DFT results

| compound | symmetry | system | theory | remark | result |
|---|---|---|---|---|---|
| amorphous TiO2 film surface with an areal OH density of 4.1/nm² | - | MoO2Cl2 adsorbed on a full inhibitor layer of aniline (bound by aniline + OH* → C6H6N* + H2O; 2.7 per nm²), less one molecule per cell,, 1.46 nm² surface unit cell, gas-phase pressure of 10 Pa | transition-state theory on optB88-vdW//r²SCAN+rVV10 | not checked against measurements; one patch of a glass that a learned potential made; with estimated vibrations | log10 of the equilibrium site occupancy (fraction of sites) by the intact molecule at 400 °C, neglecting reactions -3.0 |
| gas-phase electron-impact dissociative ionization Ag(N2) + e⁻ → N2⁺ + Ag + 2e⁻ | - | - | ωB97M-V//ωB97X-D3(BJ) | not checked against measurements; unsure, as CCSD(T) disagrees | thermodynamic threshold (T = 0 K) 15.95 eV |
| SnBr⁺ + I + 2e⁻ channel in electron ionization of gaseous SnBrI | - | - | PBE0-D3(BJ)//ωB97X-D3(BJ) | not checked against measurements | thermodynamic threshold (T = 0 K) 9.85 eV |
| acidic Si–C hydrolysis (cluster: Si(CH3)3-CH3, model for: low-k SiCOH, etchant: aq. H3O⁺) | - | extra explicit H2O: 3, etchant: 1 mol/L, mechanism: dissociative | ωB97M-V/C-PCM//B3LYP-D4 | this method missed its lab check; probably too high, as the hydronium must stay beside the bond | G_rel of the reactant complex (RC) at 25 °C, with the infinitely separated reactants set to zero 46.3 kJ mol⁻¹; Gibbs energy of the first transition state relative to the separated reactants (Si-C breaks and H transfer, 25 °C) 158.6 kJ/mol; free energy of the bond-cleaved intermediate (no replacement group bound) with respect to the isolated reactants at 25 °C 133.3 kJ mol⁻¹; Gibbs energy change from the separated reactants to transition state 2 (formation of the Si–O bond accompanied by hydrogen transfer) at 25 °C 132.7 kJ mol⁻¹; G_rel of the product complex (25 °C, reference: infinitely separated reactants) -54.2 kJ mol⁻¹ |
| bare Mo(110) | - | etch step CH3F(g) → CH3 (on 3 Mo) + F (on 3 Mo) (CH3F breaking its C-F bond), 1.12 nm² cell | r²SCAN+rVV10 | not checked against measurements | ETS relative to the separated reactants 0.41 eV; transition-state energy relative to the final state, ETS − EFS 3.34 eV |
| amorphous Al2O3 film surface with an areal OH density of 7.2/nm² | - | reaction O-H* + Mo(PhEt)2 → O-Mo(PhEt)(PhEt·H)* (Mo(PhEt)2 = bis(ethylbenzene)molybdenum) at a full inhibitor layer of (dimethylamino)trimethylsilane (bound by SiMe3(NMe2) + H* → SiC3H9* + C2H7N; 2.7 per nm²), 1.11 nm² supercell | rev-vdW-DF2//r²SCAN+rVV10 | not checked against measurements; a spectator ligand has slipped on or left its metal; crowded by its periodic images; one patch of a glass that a learned potential made; the slab has a lower form | ETS − EIS, with the adsorbed state as initial state (IS) 4.30 eV |
| adsorbed MoO2Cl2 on Si-terminated Mo5Si3(110) | - | - | detailed balance with unit sticking on optB88-vdW//rev-vdW-DF2 | the same calculation in rev-vdW-DF2 missed its lab check on binding energies | log10(kd/s⁻¹) for desorption at 200 °C -7.5; log10(kd/s⁻¹) for desorption at 300 °C -2.9; log10(kd/s⁻¹) for desorption at 400 °C 0.3 |
| wurtzite GaN | P6_3mc | Cu_Ga defect, charge -1, spin 1/2, about Cs symmetry, nucleus: Cu with 4 N at 1.96 to 2.05 Å, part of the defect and with the most spin | HSE06 | - | ∫(ρ↑ − ρ↓) dV over the atom's Voronoi cell 0.728 electrons; net s-electron spin within the atom's projector augmented-wave sphere 0.005 electrons; atomic p spin population ρp (PAW sphere) 0.014 electrons; integrated d spin density inside the atomic PAW sphere 0.689 electrons |